Calculated properties

We ran transition-state theory on r2SCAN+rVV10 (no better than guessing on published processes) on the initial uptake of bis(ethylcyclopentadienyl)ruthenium after the inhibitor CF3COOH (100 Pa; a layer with a one-molecule gap in each cell wherever it stays) on bare Cu(111) versus methylated amorphous SiO2 (a model of SiOCH), with 2.8 Si-CH3 and 1.4 OH per nm² (precursor at 10 Pa) (remark: this method missed its lab check on sticking probabilities; first steps on ideal surfaces, not a film's selectivity; one patch of a glass that a learned potential made; the slab may have a lower form; this approach missed its lab check on selectivity; uptake on Cu(111) is rough; uptake on SiOCH may be too high) and found that its log10 of the uptake rate ratio of Cu(111) to SiOCH at 250 °C is 10.7 and its log10 of the uptake rate ratio of Cu(111) to SiOCH at 350 °C is 8.3.